When gaseous B(NH3) (name: ammineboron) is calculated with ωB97M-V//ωB97X-D3(BJ) (remark: not checked against measurements; the neutral has a lower form), the ionisation energy (vertical) is 5.84 eV, the AIE is 5.77 eV and the EA (adiabatic, anion made up of loosely associated fragments) is 3.75 eV.
We ran transition-state theory on ωB97M-V//r2SCAN+rVV10 on MoO2Cl2 adsorbed on a full inhibitor layer of butylphosphonic acid (bound by BuPO3H2 + OH* → PC4H10O3* + H2O; 4.7 per nm²), less one molecule per cell, on amorphous Ta<sub>2</sub>O<sub>5</sub> surface bearing 4.7 OH groups per nm² (1.27 nm² supercell, gas pressure 10 Pa) (remark: not checked against measurements; one patch of a glass that a learned potential made; the reference layer relaxed to a lower form; the slab has a lower form; with estimated vibrations) and found that its log10(equilibrium coverage) of the molecularly adsorbed species at 400 °C, as a fraction of sites and with reactions neglected is -4.1.